First-principles data

diamond(100)-(2×1) with each dimer atom capped by one H, plus 2.0 nm⁻² adsorbed HCl, periodic surface cell, 1.01 nm² in area
functional: r2SCAN+rVV10
remark: a rebuilt layer, which a real surface needn't reach; this method missed its lab check on level shifts
valence band maximum of the slab's upper half relative to vacuum: -5.12 eV
lowest empty level of the top half of the slab, measured from vacuum: -1.04 eV